Calculated properties

DFT (r2SCAN) run on CaF2-type nickel disilicide(1 1 1), slab thickness = 12.4 Å finished: near-Fermi-level density of states (DOS, window half-width ≈ 0.2 eV) = 0.268 states/eV per atom